Within r2SCAN+rVV10//rev-vdW-DF2, SiH<sub>3</sub>SiH<sub>2</sub> on nickel-terminated δ-Ni<sub>2</sub>Si(100) (axes b < a < c) with a pre-existing chlorine coverage of 5.7 atoms per nm² (1.05 nm² surface supercell) (remark: the same calculation in rev-vdW-DF2 missed its lab check on clean surfaces; the layer rearranges into a higher form than its reference, and a lower one may exist; an adsorbate has partly split) is found to have a formation energy relative to SiH<sub>4</sub>(g) and H<sub>2</sub>(g) of -2.05 eV.
heavily doped Si (Fd-3m) with Se substituting for 0.781% of the host atoms (3.9×10²⁰ cm⁻³) (neutral dopants in a periodic supercell, undoped r2SCAN lattice parameters, without SOC) was studied in TASK on r2SCAN geometries (remark: not checked against measurements; its carriers are neither clearly free nor bound), where its theoretical center of gravity of the in-gap impurity band relative to the valence-band maximum equals 0.89 eV, its theoretical onset of the in-gap impurity band (VBM set to zero) equals 0.56 eV, its theoretical upper limit of the impurity-induced band of gap states above the valence band maximum (VBM) equals 1.00 eV, its in-gap impurity band (IB) occupancy equals 97 %, its Se contribution to the impurity band in the band gap equals 13 % and its degree of localisation of the in-gap impurity band on the atoms neighbouring Se equals 35 %.
Within LAK on r2SCAN geometries, an O vacancy holding one H (charge 0; with one electron trapped on metals) in In-Ga-Zn oxide (amorphous, 1:1:2 metal atomic ratio) (remark: not checked against measurements; a learned potential made the glass; such forms are almost never the stable ones; some sites may ionize in a larger cell; some sites have a separate and much higher structure than the next lower charge's) is found to have an rms width of the whole ESR spectrum from In, Ga and H hyperfine splittings (mean of 22 sites) of 286.4 mT, an rms width of the whole ESR spectrum from In, Ga and H hyperfine splittings (smallest of 22 sites) of 16.0 mT, a SD of the complete ESR hyperfine pattern from In, Ga and H (maximum of 22 sites) of 640.2 mT and a standard deviation (1σ) across 22 sites of the overall rms ESR linewidth from In, Ga and H hyperfine coupling of 216.8 mT.
Within HSE, the complex formed by Si incorporated on the Al sublattice and Si incorporated on the Al sublattice (Si<sub>Al</sub>–Si<sub>Al</sub>) in alpha-alumina (R-3c, No. 167) (charge +1, spin 1/2, about C1 symmetry, nucleus: Al with 6 O at 1.84 to 1.98 Å, 3.36 Å from the atom with the most spin) (remark: this charge is never the stable one; the isotropic part lacks core polarization) is found to have a ²⁷Al Fermi contact coupling A<sub>iso</sub> of 17.0 MHz and an axial part b of the aluminum-27 hyperfine interaction (A∥ = A<sub>iso</sub> + 2b) of 1.14 MHz.
Within HSE, Hg on Ge's site in diamond-cubic Ge (Fd-3m) (at the measured lattice, charge -1, spin 1/2, about Cs symmetry, nucleus: Ge with 4 Ge at 2.45 Å, 3.94 Å from the atom with the most spin, mean of 2 alike) (remark: probably depends on the cell's size; sensitive to the k-mesh; the isotropic part lacks core polarization) is found to have an isotropic hyperfine coupling A<sub>iso</sub> of the ⁷³Ge nucleus of -5.54 MHz and a ⁷³Ge anisotropic hf coupling A<sub>aniso</sub> (A∥ = A<sub>iso</sub> + 2A_aniso) of -2.20 MHz.
Within r2SCAN with half a core hole, an O atom (neighbours In at 2.09 Å (which has 5 O), In at 2.15 Å (5 O), In at 2.18 Å (6 O)) in In-Ga-Zn oxide (amorphous, 10:1:1 metal atomic ratio) (pristine structure from quench run 1, 1 eV line broadening, absolute energy scale set by the measured peak of ZnO) (remark: not checked against measurements; a learned potential made the glass) is found to have a cross section at the 1st of 2 maxima in the O K-edge NEXAFS spectrum of 1.18 Mb and a maximum cross-section σ<sub>max</sub> of O K-edge absorption peak 2 of 2 of 0.81 Mb.
An O atom (bonded to 2 In and 2 Zn; 3.93 Å from the defect) at an O vacancy holding one H (charge +1; as H on metal; the missing O was bonded to 2 In and 2 Zn; nearest metals Zn at 1.7 Å, Zn at 1.8 Å, In at 2.5 Å, In at 2.7 Å and Zn at 3.6 Å) in In-Ga-Zn oxide (amorphous, 3:1:1 metal atomic ratio) was studied in r²SCAN (remark: not checked against measurements; a learned potential made the glass; without the cell's charged background, about 0.2 eV higher per unit of positive charge; with the core hole its sign may differ), where its initial-state ΔBE(O 1s) vs. the O mean in the defect-free film equals -0.85 eV and its initial-state ΔBE(O 1s) vs. the same atom without the defect equals 0.04 eV.
a 5-atom Mn cluster on bare TiC(100) (lowest form found, unreacted with the surface) was studied in r2SCAN+rVV10 (remark: this method missed its lab check), where its binding energy per atom relative to isolated adatoms (positive = bound) equals 0.91 eV, its adatom detachment energy (one atom, final state an isolated adatom) equals 1.34 eV, its cluster binding energy per atom with respect to atoms in vacuum (> 0 if bound) equals 2.88 eV and its energy required to break up into separate 3- and 2-atom clusters on the surface equals 1.53 eV.